* monoclinic CaB<sub>2</sub>O<sub>4</sub> (calcium metaborate) (C2/c): r²SCAN+rVV10 G-modulus 42 GPa, Young's modulus of elasticity 108 GPa
* orthorhombic Cu<sub>5</sub>Tb<sub>2</sub>Zn<sub>2</sub> (Cmc2<sub>1</sub>), non-spin-polarized: PBE G-modulus 30 GPa, Young's modulus of elasticity 82 GPa
* marcasite-type RuP2 (Pnnm): r2SCAN G-modulus 153 GPa, Young's modulus of elasticity 365 GPa
* KBS2 (C2/c): r2SCAN G-modulus 13 GPa, Young's modulus of elasticity 33 GPa
* orthorhombic GaH<sub>2</sub>V<sub>3</sub> (Ama2): r2SCAN G-modulus 99 GPa, Young's modulus of elasticity 250 GPa
* hexagonal AlEuGa (P6<sub>3</sub>/mmc): r2SCAN G-modulus 27.9 GPa, Young's modulus of elasticity 68 GPa
* HfMnP (Pnma): r2SCAN G-modulus 119 GPa, Young's modulus of elasticity 292 GPa
* monoclinic NaBO<sub>2</sub> (sodium metaborate) (P2<sub>1</sub>): r²SCAN+rVV10 G-modulus 42 GPa, Young's modulus of elasticity 105 GPa
* rhombohedral La<sub>2</sub>O<sub>10</sub>RaU<sub>2</sub> (R-3m): r2SCAN G-modulus 50 GPa, Young's modulus of elasticity 134 GPa
* CaLaAlO4 (I4mm): r2SCAN G-modulus 90 GPa, Young's modulus of elasticity 230 GPa
* hexagonal InLaNi (P-62m): r2SCAN G-modulus 26 GPa, Young's modulus of elasticity 69 GPa
* tetragonal GdRu<sub>2</sub>Si<sub>2</sub> (I4/mmm): r2SCAN G-modulus 87 GPa, Young's modulus of elasticity 220 GPa